Calculated properties

compound & space group & method & result \\
\hline
B$_2$NpPt & R$\bar{3}$m, No. 166 & PBE & volume 16 Å³ per atom \\
Co$_2$Li$_2$O$_{12}$S$_3$ & P1, No. 1 & r²SCAN+U & formation energy -1.7 eV per atom \\